DFT results

BrH3Sr2 (No. 164) / DFT-r2SCAN / density 3.953 g/cm^3 / average nearest-neighbour interatomic distance 2.601 Å / lattice constant a 4.163 Å / unit-cell edge length c 7.224 Å / mean distance d_avg of the 7 nearest atoms from the Sr site 2.580 Å
HI2K (No. 140) / DFT-r2SCAN / density 3.489 g/cm^3 / average nearest-neighbour interatomic distance 2.357 Å / lattice constant a 8.045 Å / unit-cell edge length c 8.647 Å / mean distance d_avg of the 8 nearest atoms from the K site 3.692 Å
ordered Cd0.5Zn0.5S (No. 156) / DFT-r2SCAN / density 4.482 g/cm^3 / average nearest-neighbour interatomic distance 2.388 Å / lattice constant a 3.966 Å / unit-cell edge length c 6.580 Å / min. NN distance for Cd 2.504 Å
CN4Ta4V (No. 156) / DFT-r2SCAN / density 13.33 g/cm^3 / average nearest-neighbour interatomic distance 2.187 Å / lattice constant a 2.926 Å / unit-cell edge length c 14.15 Å / mean distance d_avg of the 6 nearest atoms from the V site 2.143 Å
HgMgTe5Zn3 (No. 160) / DFT-r2SCAN / density 5.688 g/cm^3 / average nearest-neighbour interatomic distance 2.682 Å / lattice constant a 4.429 Å / unit-cell edge length c 54.60 Å / mean distance d_avg of the 4 nearest atoms from the Te site 2.720 Å
GaIn3Sc4Sr4 (No. 107) / DFT-r2SCAN / density 4.149 g/cm^3 / average nearest-neighbour interatomic distance 3.044 Å / lattice constant a 7.066 Å / unit-cell edge length c 15.14 Å / mean nearest-neighbour (NN) distance of indium for a coordination number of 4 2.964 Å / mean nearest-neighbour (NN) distance of gallium for a coordination number of 4 2.821 Å
AsCu4P3Ra2 (No. 38) / DFT-r2SCAN / density 7.022 g/cm^3 / average nearest-neighbour interatomic distance 2.566 Å / lattice constant a 5.751 Å / length of lattice vector b 5.761 Å / unit-cell edge length c 12.48 Å / mean distance d_avg of the 8 nearest atoms from the Cu site 2.624 Å
normal spinel Mg2O4Sn / DFT-r2SCAN / density 4.888 g/cm^3 / average nearest-neighbour interatomic distance 2.002 Å / lattice constant a 8.566 Å / mean nearest-neighbour (NN) distance of tin for a coordination number of 4 1.972 Å [experiment: density = 4.74 g/cm³, a = 8.639 Å (spinel)]